Computed values

1. Sc2Ni2Sn (P4/mbm), (100) surface, 10.7 Å film: DFT-r2SCAN (remark: doubtful: it includes the strain energy of another functional's geometry) specific surface energy 1.52 J/m2